Calculated properties

According to GFN1-xTB (tight binding), Sn7GeSi6C2 (Pm, No. 6) (remark: doubtful: it includes the strain energy of another functional's geometry) has an E_mix (ref. Ge4Si3C and Sn4Si3C, both R3m) of -73.88 meV/atom.